First-principles data

ωB97X-D3(BJ) run on gaseous PBr⁻, doublet, anion of: phosphorus monobromide finished: interatomic distance d(P-Br) = 2.307 Å